Calculated properties

| formula | case | functional | remark | result |
|---|---|---|---|---|
| amorphous TiO2 with 4.1 OH per nm² | reaction [C4H12NSi]* + Ru(tmm)(CO)3 → [C4H12NSi]Ru(tmm)(CO)2* + CO (Ru(tmm)(CO)3 = tricarbonyl(trimethylenemethane)ruthenium) at a full inhibitor layer of bis(dimethylamino)dimethylsilane (bound by SiMe2(NMe2)2 + H* → SiC4H12N* + C2H7N; 2.0 per nm²), less one molecule per cell,, 1.46 nm² cell, gas at 10 Pa | transition-state theory on r2SCAN+rVV10 | not checked against measurements; an unconfirmed saddle; one patch of a glass that a learned potential made; with estimated vibrations | log₁₀ of the net reaction rate per surface site (s⁻¹) at 150 °C, side reactions ignored -19.2; log₁₀ of the net reaction rate per surface site (s⁻¹) at 250 °C, side reactions ignored -15.7; log₁₀ of the net reaction rate per surface site (s⁻¹) at 350 °C, side reactions ignored -13.3 |
| clean W(110) surface | reaction Ru(EtCp)2 → C14H17Ru* + H* (by C-H scission; Ru(EtCp)2 = bis(ethylcyclopentadienyl)ruthenium) at a full inhibitor layer of 3-hexyne (bound by hexyne → C6H9* + ½ H2; 3.4 per nm²), less one molecule per cell,, in-plane cell area 1.48 nm², pressure of the gas 10 Pa | transition-state theory on rev-vdW-DF2//r2SCAN+rVV10 | not checked against measurements; assumes that the H is carried off; with estimated vibrations | log₁₀ of the net reaction rate per surface site (s⁻¹) at 150 °C, side reactions ignored -2.5; log₁₀ of the net reaction rate per surface site (s⁻¹) at 250 °C, side reactions ignored -2.4; log₁₀ of the net reaction rate per surface site (s⁻¹) at 350 °C, side reactions ignored -2.3 |
| a-HfO₂ with a surface OH coverage of 6.7 per nm² | reaction Ru(tmm)(CO)3 → Ru(tmm)(CO)2* + CO (Ru(tmm)(CO)3 = tricarbonyl(trimethylenemethane)ruthenium) at a full inhibitor layer of (dimethylamino)trimethylsilane (bound by SiMe3(NMe2) + H* → SiC3H9* + C2H7N; 2.5 per nm²), less one molecule per cell,, in-plane cell area 1.19 nm², pressure of the gas 10 Pa | transition-state theory on rev-vdW-DF2//r2SCAN+rVV10 | not checked against measurements; an unconfirmed saddle; one patch of a glass that a learned potential made; the top may be a constrained point on the way into the layer; with estimated vibrations | log₁₀ of the net reaction rate per surface site (s⁻¹) at 150 °C, side reactions ignored -17.3; log₁₀ of the net reaction rate per surface site (s⁻¹) at 250 °C, side reactions ignored -14.1; log₁₀ of the net reaction rate per surface site (s⁻¹) at 350 °C, side reactions ignored -11.9 |
| model SiOCH: methylated a-SiO₂, 2.8 Si-CH₃ nm⁻², 1.4 OH nm⁻² | reaction O-H* + Mo(NtBu)2(NMe2)2 → O-Mo(NtBu)(NHtBu)(NMe2)2* (Mo(NtBu)2(NMe2)2 = bis(tert-butylimido)bis(dimethylamido)molybdenum), in-plane cell area 1.45 nm², pressure of the gas 10 Pa | transition-state theory on rev-vdW-DF2//r2SCAN+rVV10 | this method missed its lab check on sticking probabilities; one patch of a glass that a learned potential made; the product can fall back, so it assumes a further step that takes 1 s; the slab may have a lower form; with estimated vibrations | log₁₀ of the net reaction rate per surface site (s⁻¹) at 150 °C, side reactions ignored -4.1; log₁₀ of the net reaction rate per surface site (s⁻¹) at 250 °C, side reactions ignored -6.6; log₁₀ of the net reaction rate per surface site (s⁻¹) at 350 °C, side reactions ignored -8.4; log₁₀ of the net reaction rate per surface site (s⁻¹) at 450 °C, side reactions ignored -9.6 |
| TiN(111) + 1 ML O (next-layer N sites) + 1/3 ML H (on O) | reaction O-H* + MoOCl4 → O-MoCl4(OH)*, in-plane cell area 0.93 nm², pressure of the gas 10 Pa | transition-state theory on optB88-vdW//r2SCAN+rVV10 | r2SCAN+rVV10 missed its lab check on sticking probabilities; includes a rearrangement of the surface; the product can fall back, so it assumes a further step that takes 1 s | log₁₀ of the net reaction rate per surface site (s⁻¹) at 150 °C, side reactions ignored -4.9; log₁₀ of the net reaction rate per surface site (s⁻¹) at 250 °C, side reactions ignored -3.8; log₁₀ of the net reaction rate per surface site (s⁻¹) at 350 °C, side reactions ignored -3.2; log₁₀ of the net reaction rate per surface site (s⁻¹) at 450 °C, side reactions ignored -4.1 |
| a-Ta₂O₅ with a surface OH coverage of 4.7 per nm² | reaction O-H* + RuCpEt(CO)2 → O-RuEt(CO)2* + CpH (RuCpEt(CO)2 = dicarbonyl(cyclopentadienyl)(ethyl)ruthenium), in-plane cell area 1.27 nm², pressure of the gas 10 Pa | transition-state theory on HSE06-D3(BJ)//r2SCAN+rVV10 | r2SCAN+rVV10 missed its lab check on sticking probabilities; one patch of a glass that a learned potential made; the slab has a lower form; with estimated vibrations | log₁₀ of the net reaction rate per surface site (s⁻¹) at 150 °C, side reactions ignored -7.8; log₁₀ of the net reaction rate per surface site (s⁻¹) at 250 °C, side reactions ignored -5.5; log₁₀ of the net reaction rate per surface site (s⁻¹) at 350 °C, side reactions ignored -4.4; log₁₀ of the net reaction rate per surface site (s⁻¹) at 450 °C, side reactions ignored -3.7 |
| clean Cu(111) surface | reaction [C4H9S]* + Hf(MeCp)2Me(OMe) → Me* + [C4H9S]Hf(MeCp)2(OMe) (Hf(MeCp)2Me(OMe) = methoxo(methyl)bis(methylcyclopentadienyl)hafnium) at a full inhibitor layer of butanethiol (bound by BuSH → C4H9S* + ½ H2; 6.1 per nm²), less one molecule per cell,, in-plane cell area 1.48 nm², pressure of the gas 10 Pa | transition-state theory on rev-vdW-DF2//r2SCAN+rVV10 | not checked against measurements; from a constrained structure, not a true saddle; the final products' energy is unknown; with estimated vibrations | log₁₀ of the net reaction rate per surface site (s⁻¹) at 150 °C, side reactions ignored -49.1; log₁₀ of the net reaction rate per surface site (s⁻¹) at 250 °C, side reactions ignored -40.4; log₁₀ of the net reaction rate per surface site (s⁻¹) at 350 °C, side reactions ignored -34.4 |
| Cu₂O(100) with 5.6 bridging OH/nm² (model of native copper oxide) | reaction Ru(tmm)(CO)3 → Ru(tmm)(CO)2* + CO (Ru(tmm)(CO)3 = tricarbonyl(trimethylenemethane)ruthenium) at a full inhibitor layer of ethanol (bound by EtOH + OH* → C2H5O* + H2O; 5.6 per nm²), less one molecule per cell,, in-plane cell area 1.43 nm², pressure of the gas 10 Pa | transition-state theory on HSE06-D3(BJ)//r2SCAN+rVV10 | not checked against measurements; with estimated vibrations | log₁₀ of the net reaction rate per surface site (s⁻¹) at 150 °C, side reactions ignored -33.7; log₁₀ of the net reaction rate per surface site (s⁻¹) at 250 °C, side reactions ignored -27.5; log₁₀ of the net reaction rate per surface site (s⁻¹) at 350 °C, side reactions ignored -23.2 |